{"compound": "Sr2LaSi5", "space_group": "Cmcm", "method": "r²SCAN+rVV10", "width of the hyperbolic range of photon energy [eV]": 0.00, "chroma C*": 17, "lightness L*": 65, "redness a*": 17, "yellowness b*": -4, "least plasma energy over polarisations [eV]": 2.16}
{"compound": "Cu2In3Sn", "space_group": "Fmm2", "method": "DFT-r2SCAN", "width of the hyperbolic range of photon energy [eV]": 0.00, "chroma C*": 1, "lightness L*": 92, "redness a*": -1, "yellowness b*": 0.0, "least plasma energy over polarisations [eV]": 7.11}
{"compound": "Ca2In13Sb", "space_group": "P4/mmm", "method": "r²SCAN+rVV10", "width of the hyperbolic range of photon energy [eV]": 0.00, "chroma C*": 2, "lightness L*": 94, "redness a*": 0.00, "yellowness b*": 2, "least plasma energy over polarisations [eV]": 5.23}
{"compound": "Ca3InO2", "space_group": "P63/mmc", "method": "DFT-r2SCAN", "width of the hyperbolic range of photon energy [eV]": 0.62, "chroma C*": 22, "lightness L*": 75, "redness a*": -5, "yellowness b*": 21, "least plasma energy over polarisations [eV]": 0.15}
{"compound": "Bi3Se4", "space_group": "R-3m", "method": "DFT-r2SCAN", "width of the hyperbolic range of photon energy [eV]": 0.00, "chroma C*": 6, "lightness L*": 80, "redness a*": -2, "yellowness b*": -6, "least plasma energy over polarisations [eV]": 2.25}
{"compound": "NpMn2", "space_group": "Fd-3m", "method": "DFT-r2SCAN", "width of the hyperbolic range of photon energy [eV]": 0.00, "chroma C*": 10, "lightness L*": 84, "redness a*": 5, "yellowness b*": 9, "least plasma energy over polarisations [eV]": 2.87}
{"compound": "Zr9Ru", "space_group": "P4/m", "method": "DFT-r2SCAN", "width of the hyperbolic range of photon energy [eV]": 0.00, "chroma C*": 2, "lightness L*": 78, "redness a*": 2, "yellowness b*": -1, "least plasma energy over polarisations [eV]": 3.13}
{"compound": "Ga9ON7", "space_group": "P3m1", "method": "DFT-r2SCAN", "width of the hyperbolic range of photon energy [eV]": 0.34, "chroma C*": 20, "lightness L*": 56, "redness a*": -8, "yellowness b*": 18, "least plasma energy over polarisations [eV]": 0.29}
{"compound": "K2Na6PdGa", "space_group": "P4/nmm", "method": "DFT-r2SCAN", "width of the hyperbolic range of photon energy [eV]": 0.00, "chroma C*": 6, "lightness L*": 91, "redness a*": -2, "yellowness b*": 6, "least plasma energy over polarisations [eV]": 2.78}
{"compound": "Ca4Pd", "space_group": "I4/mmm", "method": "DFT-r2SCAN", "width of the hyperbolic range of photon energy [eV]": 0.00, "chroma C*": 12, "lightness L*": 88, "redness a*": -3, "yellowness b*": 12, "least plasma energy over polarisations [eV]": 3.00}
{"compound": "Ho3Sc2Al4", "space_group": "P6_3/mcm", "method": "DFT-r2SCAN", "width of the hyperbolic range of photon energy [eV]": 0.00, "chroma C*": 9, "lightness L*": 77, "redness a*": 3, "yellowness b*": 8, "least plasma energy over polarisations [eV]": 1.67}
{"compound": "FeCo14Ge", "space_group": "P4/mmm", "method": "DFT-r2SCAN", "width of the hyperbolic range of photon energy [eV]": 0.00, "redness a*": -2, "least plasma energy over polarisations [eV]": 4.59, "ratio of the second-greatest to the greatest of the three principal plasma energies": 0.96, "share of sunlight that a flat surface absorbs [%]": 30, "plasmonic quality −ε1/ε2 at 555 nm": 0.50}
{"compound": "Ca4MnGe", "space_group": "P4/nmm", "method": "DFT-r2SCAN", "width of the hyperbolic range of photon energy [eV]": 0.00, "chroma C*": 7, "lightness L*": 72, "redness a*": -6, "yellowness b*": 4, "least plasma energy over polarisations [eV]": 0.75}
{"compound": "CaLaSiI3", "space_group": "P-3m1", "method": "DFT-r2SCAN", "width of the hyperbolic range of photon energy [eV]": 0.76, "ratio of the second-greatest to the greatest of the three principal plasma energies": 0.97}
{"compound": "MgPdSn", "space_group": "Pnma", "method": "DFT-r2SCAN", "width of the hyperbolic range of photon energy [eV]": 0.00, "chroma C*": 0.0, "lightness L*": 80, "redness a*": 0.00, "yellowness b*": 0.0, "least plasma energy over polarisations [eV]": 2.84}
{"compound": "NaCuSi", "space_group": "Pnma", "method": "DFT-r2SCAN", "width of the hyperbolic range of photon energy [eV]": 0.00, "chroma C*": 3, "lightness L*": 79, "redness a*": 1, "yellowness b*": -3, "least plasma energy over polarisations [eV]": 3.13}
{"compound": "CaCu4As2", "space_group": "R-3m", "method": "DFT-r2SCAN", "width of the hyperbolic range of photon energy [eV]": 0.00, "chroma C*": 6, "lightness L*": 76, "redness a*": -2, "yellowness b*": 6, "least plasma energy over polarisations [eV]": 2.98}
{"compound": "Mg6NiPd5", "space_group": "P-3m1", "method": "DFT-r2SCAN", "width of the hyperbolic range of photon energy [eV]": 0.00, "chroma C*": 11, "lightness L*": 84, "redness a*": 0.00, "yellowness b*": 11, "least plasma energy over polarisations [eV]": 6.82}
{"compound": "Sb4As2Te3", "space_group": "P-3m1", "method": "r²SCAN+D4", "width of the hyperbolic range of photon energy [eV]": 0.00, "chroma C*": 2, "lightness L*": 87, "redness a*": 1, "yellowness b*": -2, "share of sunlight that a flat surface absorbs [%]": 33}
{"compound": "CoGa2", "space_group": "Fm-3m", "method": "DFT-r2SCAN", "width of the hyperbolic range of photon energy [eV]": 0.00, "chroma C*": 6, "lightness L*": 77, "redness a*": 4, "yellowness b*": 4, "least plasma energy over polarisations [eV]": 6.23}
{"compound": "Ca5Mg12Al12", "space_group": "I-43m", "method": "DFT-r2SCAN", "width of the hyperbolic range of photon energy [eV]": 0.00, "chroma C*": 1, "lightness L*": 89, "redness a*": 1, "yellowness b*": -1, "least plasma energy over polarisations [eV]": 3.27}
{"compound": "tantalum triselenide (TaSe3)", "space_group": "Pnma", "method": "DFT-r2SCAN", "width of the hyperbolic range of photon energy [eV]": 0.75, "chroma C*": 8, "lightness L*": 65, "redness a*": 6, "yellowness b*": 5, "ratio of the second-greatest to the greatest of the three principal plasma energies": 0.42}
{"compound": "InSb10Te", "space_group": "P3m1", "method": "r²SCAN+rVV10", "width of the hyperbolic range of photon energy [eV]": 0.00, "chroma C*": 5, "lightness L*": 86, "redness a*": -2, "yellowness b*": -4, "least plasma energy over polarisations [eV]": 2.16}
{"compound": "CaAuAl", "space_group": "Pnma", "method": "DFT-r2SCAN", "width of the hyperbolic range of photon energy [eV]": 0.00, "chroma C*": 5, "lightness L*": 77, "redness a*": 3, "yellowness b*": -4, "least plasma energy over polarisations [eV]": 3.47}
{"compound": "Ca3FeSb", "space_group": "Pm-3m", "method": "DFT-r2SCAN", "width of the hyperbolic range of photon energy [eV]": 0.00, "chroma C*": 6, "lightness L*": 78, "redness a*": -5, "yellowness b*": 3, "least plasma energy over polarisations [eV]": 3.31}
{"compound": "Np2Fe3Co", "space_group": "P6_3/mmc", "method": "DFT-r2SCAN", "width of the hyperbolic range of photon energy [eV]": 0.00, "chroma C*": 2, "lightness L*": 81, "redness a*": 1, "yellowness b*": 1, "least plasma energy over polarisations [eV]": 2.68}
{"compound": "Cr3SnS8", "space_group": "R-3m", "method": "DFT-r2SCAN", "width of the hyperbolic range of photon energy [eV]": 0.00, "chroma C*": 9, "lightness L*": 57, "redness a*": 2, "yellowness b*": -9, "least plasma energy over polarisations [eV]": 1.55}
{"compound": "rock salt zirconium monoarsenide", "method": "r²SCAN+rVV10", "width of the hyperbolic range of photon energy [eV]": 0.00, "chroma C*": 4, "lightness L*": 68, "redness a*": -3, "yellowness b*": -4, "least plasma energy over polarisations [eV]": 6.17}
{"compound": "Sc4SbSeI4", "space_group": "P2/m", "method": "DFT-r2SCAN", "width of the hyperbolic range of photon energy [eV]": 0.79, "chroma C*": 16, "lightness L*": 48, "redness a*": 16, "yellowness b*": 2, "least plasma energy over polarisations [eV]": 0.51}
{"compound": "K2In2BiAs", "space_group": "P4mm", "method": "r²SCAN+rVV10", "width of the hyperbolic range of photon energy [eV]": 0.33, "chroma C*": 4, "lightness L*": 72, "redness a*": -3, "yellowness b*": 3, "least plasma energy over polarisations [eV]": 1.04}
{"compound": "WC-type tantalum monoarsenide", "method": "r²SCAN+rVV10", "width of the hyperbolic range of photon energy [eV]": 0.00, "chroma C*": 4, "lightness L*": 76, "redness a*": 0.00, "yellowness b*": 4, "least plasma energy over polarisations [eV]": 1.68}
{"compound": "SnTaSe2", "space_group": "P6_3/mmc", "method": "DFT-r2SCAN", "width of the hyperbolic range of photon energy [eV]": 0.42, "chroma C*": 10, "lightness L*": 70, "redness a*": 7, "yellowness b*": 7, "least plasma energy over polarisations [eV]": 2.27}